Calculated properties

HSE06 on r2SCAN geometries run on amorphous In-Ga-Zn oxide (In:Ga:Zn = 1:1:4), Zn atom (bonded to 5 O; to 4 O without the defect; 2.40 Å from the defect) at interstitial H (charge -1; as a hydroxyl; nearest metals Zn at 2.4 Å, Zn at 2.5 Å, Ga at 2.5 Å, Ga at 2.8 Å and In at 3.2 Å) (remark: such values missed their lab check; a learned potential made the glass; it may ionize in a larger cell; metals trap two of the electrons, and in HSE06 such forms are almost never as stable as charge +1; includes a lasting rearrangement of the glass) finished: ⁶⁷Zn C_Q = 11.6 MHz
HSE06 on r2SCAN geometries run on indium zinc oxide (amorphous, 2 In per 1 Zn), Zn atom (bonded to 4 O; 3.42 Å from the defect) at an O vacancy holding one H (charge +1; as H on metal; the missing O was bonded to 2 In and 2 Zn; nearest metals In at 2.1 Å, Zn at 2.2 Å, Zn at 2.6 Å, In at 2.6 Å and Zn at 3.3 Å) (remark: such values missed their lab check; a learned potential made the glass) finished: ⁶⁷Zn C_Q = 32.2 MHz